Calculated properties

We ran DFT-r2SCAN on Ag2MgSr5 in I4/mcm and found that its average Bader charge of Sr is 1.12 e, its average Bader charge of Mg is -2.26 e and its average Bader charge of Ag is -1.67 e.